1. Ge3N4 (space group P31c): r2SCAN formation enthalpy -0.1 eV per atom; vs observed: Ge3N4 (phase not stated): formation enthalpy -68.2 kJ/mol (298 K)
2. K2HgSnSe4 (space group I-42m): HSEsol formation enthalpy -0.8 eV per atom
3. CaFe2O4-type MgAl2O4: r2SCAN formation enthalpy -3.2 eV per atom; vs observed: MgAl2O4 (spinel, Fd-3m): formation enthalpy -549.5 kcal/mol, or -3.404 eV/atom (298.15 K, activity-corrected Al-Mg melt equilibrium)
4. YVO3 (space group Pnma): HSEsol formation enthalpy -3.4 eV per atom
5. Y2HfN2 (space group Immm): r2SCAN formation enthalpy -1.5 eV per atom
6. V12O29 (space group C2/m): r²SCAN+U formation enthalpy -2.3 eV per atom
7. CsSbTeO6 (space group Imma): r2SCAN formation enthalpy -1.5 eV per atom
8. PdGeTe4 (space group P2/m): rev-vdW-DF2 formation enthalpy -0.2 eV per atom
9. ScPdGa (space group Pnma): r2SCAN formation enthalpy -0.9 eV per atom
10. ordered MgSe0.5S0.5 (space group P-4m2): r²SCAN+rVV10 formation enthalpy -1.5 eV per atom
11. Sc3SbSe2 (space group P-3m1): r2SCAN formation enthalpy -1.6 eV per atom
12. Mn2Co3Si (space group P63/mmc): PBEsol formation enthalpy -0.2 eV per atom